Computed values

r2SCAN gives L12 Pd3Sn (Pm-3m) a formation energy of -0.50 eV/atom.
r2SCAN predicts that BaRuIrB2 (C2/c) has a formation energy of -0.44 eV/atom.
r2SCAN+rVV10 gives Cu2Te3I2 (R-3m) a formation energy of -0.08 eV/atom.
r2SCAN gives Tl2HfO3 (Pnma) a formation energy of -2.18 eV/atom.